First-principles data

| formula | symmetry | system | theory | average lateral strain [%] |
|---|---|---|---|---|
| tetragonal NaCuSe | P4/nmm, no. 129 | under uniaxial strain of -1% in the [110] direction | PBEsol | 0.385 |